r2SCAN+rVV10 gives InGaS2 (space group P-6m2) (+3% biaxial strain in the (0001) plane) a V/N of 24.9 A^3/atom.
PBEsol gives Ni₉Fe₂Mn (space group P3̄m1, no. 164) (ε_[112̄0] = +1.5%, uniaxial) an avg. transverse strain εT of -0.422 %.
PBE predicts that ordered Ge₀.₅Si₀.₅O₂ (space group C2, no. 5) ((001) in-plane biaxial strain of +1.5%) has a V/N of 16.6 A^3/atom.
PBEsol gives SnZr₃ (space group Fm3̄m, no. 225) a DOS near EF (about ±0.2 eV) of 1.449 states/eV per atom and an average vF of 2.309 10⁵ m/s.
PBEsol gives ordered Sn₀.₂₅Si₀.₇₅O₂ (space group C2/m, no. 12) ((010) in-plane biaxial strain of +1%) a lowest zone-center optical phonon frequency (negative if imaginary) of 164.5 1/cm, a mean high-frequency relative permittivity of 3.767 and a direction-averaged n(0) of 1.941.
PBEsol predicts that PbCuBaO₄ (space group I4mm, no. 107) ((100) in-plane biaxial strain of +1.5%) has a V/N of 14.0 A^3/atom.
PBE predicts that β-molybdenum digermanide (remark: without LO-TO splitting) has a highest phonon wavenumber at q = 0 (without LO–TO splitting) of 256 1/cm.
PBE+U predicts that NiHgF₄ (space group P2₁/c, no. 14) has a largest on-site spin moment of 1.840 μB.